Task: estimate the PBEsol on r2SCAN+rVV10 geometries result for Al-doped 180° (010) domain wall (Al on the Zr site) in the polar orthorhombic Pca2_1 phase of ZrO2 (defect at (0, 0, 0) of the nonpolar prototype cell, charge state -1, one per 54 Å² of a Pbca-type wall that reverses the tetragonal pattern and keeps polar-layer registry) (remark: not checked against measurements; uncorrected for its images' field, which can attract the wall).
Answer: binding energy to the wall (positive if they attract) 0.001 eV and size of its energy difference between the two domains 0.025 eV

Task: estimate the r2SCAN-D4//ωB97X-D3(BJ) result for the fragmentation of an isolated Rh(SiH3)(CO)2 molecule into Rh(CO)2⁻ and SiH3 upon electron attachment (remark: not checked against measurements).
Answer: thermochemical threshold energy at 0 K 0.55 eV